Computed values

## monoclinic RbZn$_4$(BO$_3$)$_3$ (P2/c, No. 13), zinc-site lithium, site 4g at 0.49 0.15 0.12
r2SCAN with HSE06 band edges results
remark: further charges may be stable
zero-phonon energy for electron capture at a centre of charge 0: 3.24 eV
lattice relaxation energy for electron capture by the 0 charge state: 1.08 eV
⟨ħω⟩ (e⁻ capture, initial q = 0): 84 meV
classical barrier for nonradiative electron capture in the 0 charge state: 1.08 eV
emission maximum assuming radiative electron capture by a center of charge 0: 2.16 eV
free-to-bound emission linewidth at room temperature (electron capture in charge state 0): 0.74 eV

## Dy2OS2 (Pnma), interstitial O, in the growth that favours it most
r2SCAN with HSE06 band edges results
remark: further charges may be stable
defect formation energy at the valence band maximum (q = 0): 1.34 eV
defect formation energy at the valence band maximum (q = -2): 5.54 eV

## titanium dioxide-B (1 1 0), terminated by O over O and Ti
r2SCAN results
γ$_{surf}$: 0.83 J m-2
expt.: TiO2 (rutile, P42/mnm): mean surface energy 2.2 J/m² (anhydrous surface)

## LiNbO3-type lithium tantalate, chlorine in an interstitial position
r2SCAN with HSE06 band edges results
unpaired electron count at charge +5: 0.00
unpaired electron count at charge +3: 0.00
unpaired electron count at charge +2: 1
unpaired electron count at charge +1: 0.00
unpaired electron count at charge -1: 0.00

## Al2CS (I-42d), Co on Al's site
r2SCAN with HSE06 band edges results
300 K emission peak width (FWHM) for capture of a VBM hole by the -1 charge state: 0.36 eV

## monoclinic AgVP$_2$S$_6$ (P2/c, No. 13)
HSE06 results
calculated energy band gap of an isolated layer: 1.79 eV

## luzonite Ga$_{0.75}$Al$_{0.25}$As (P$\bar{4}$3m, No. 215), aluminum-site magnesium
HSE06 results
(0/-1) acceptor level above the valence band: 0.04 eV
(0/-1) acceptor level below the conduction band: 1.62 eV

## monoclinic zirconia, oxygen-site fluorine complexed with zirconium-site strontium
HSE06 results
remark: the host may rearrange around F_O–Sr_Zr(+2); the host may rearrange around Sr_Zr(0)
binding energy of the complex (> 0 is attractive) for F$_{\mathrm{O}}^{•}$ + Sr$_{\mathrm{Zr}}^{×}$ + h⁺ → (F$_{\mathrm{O}}$-Sr$_{\mathrm{Zr}}$)$^{••}$: 0.78 eV